First-principles data

r2SCAN meta-GGA run on tetragonal Nb2Ni [I4/mcm, tetragonal] finished: density of states within about 0.2 eV of the Fermi energy = 1.095 states/eV per atom
HSE06 hybrid DFT run on rhombohedral ScF3 [R-3c, rhombohedral], neutral point defect v_F, periodic cell with 32 atoms (remark: doubtful: a hybrid seldom loses a moment, so this one has probably kept a false state from its start) finished: calculated largest energy gap near the Fermi level = 7.514 eV, calculated HOMO-LUMO gap = 0.000 eV, total magnetic moment per cell = 0.000 μ_B, highest spin moment of any atom = 0.000 μ_B
BEEF-vdW run on monoclinic TiMoS2Se2 [Pm, monoclinic] finished: density of states within about 0.4 eV of the Fermi energy = 0.261 states/eV per atom
PET-OMat-S (machine-learned potential) run on monoclinic CaRuZn [C2/m, monoclinic], point defect Hf_Ca, site fraction 1/12 finished: substitution energy E_sub = -0.1 eV
rVV10 run on Hf3V2Se9Te [P3m1], neutral Hf-on-V antisite (next to 3 Se and 3 Te), 45-atom cell (remark: doubtful) finished: density of states within about 0.4 eV of the Fermi energy = 0.391 states/eV per atom, near-EF spin polarization = 61.68 %, total magnetic moment per cell = 5.732 μ_B
r2SCAN meta-GGA run on AgGa2Al5 [C2/m], neutral Ga vacancy, 32-atom cell finished: density of states within about 0.4 eV of the Fermi energy = 0.344 states/eV per atom
DD-r2SCANH run on Sc3AlO6 [R-3], Br substituting for O (site 2 of 2), 1 in 24 finished: calculated largest energy gap near the Fermi level = 4.678 eV, calculated HOMO-LUMO gap = 2.172 eV, total magnetic moment per cell = 1 μ_B, highest spin moment of any atom = 0.243 μ_B
sX-LDA run on trigonal Ga6PAs5 [P31m, trigonal], neutral point defect v_As (site 1 of 2), periodic cell with 36 atoms finished: total magnetic moment per cell = 1 μ_B, highest spin moment of any atom = 0.065 μ_B
HSE06 hybrid DFT run on monoclinic Cs2SrPb2Se4 [C2/m, monoclinic], neutral point defect Se_Pb, periodic cell with 27 atoms finished: calculated largest energy gap near the Fermi level = 1.835 eV, calculated HOMO-LUMO gap = 1.835 eV
HISS+SOC run on Bi2S2Te [R-3m], sheet, 3 layers finished: calculated band gap = 0.7 eV
DFT-LDA run on monoclinic Rb2CaZn2SeS3 [Cm, monoclinic] (remark: doubtful) finished: directionally averaged hole effective mass (harmonic mean) = 0.599 m0
HSE06 hybrid DFT run on hexagonal U3Pd2PtIn3 [P-6, hexagonal] (remark: doubtful: it includes the strain energy of another functional's geometry) finished: ΔE_mix vs. P-62m UPdIn and P-62m UPtIn = -18.17 meV per atom
DFT (PBEsol) run on cubic Mg2Pt6B [Fm-3m, cubic], point defect Cd_Mg, site fraction 1/8 finished: substitution energy E_sub = 1.4 eV
r2SCAN meta-GGA run on Mg3Sc3Pd2Au [P-62m], (10-10) surface, 18.7 Å film finished: density of states within about 0.2 eV of the Fermi energy = 0.794 states/eV per atom
HSE06 hybrid DFT run on trigonal YCu3P2(11-20) surface [P-3m1, trigonal], 3.9 Å thick film (remark: doubtful: it includes the strain energy of another functional's geometry) finished: surface energy = 0.9 J/m²
PBEsol+SOC run on tetragonal Ta2MnFe [P4/mmm, tetragonal] finished: magnetic moment = 0.2 μB/atom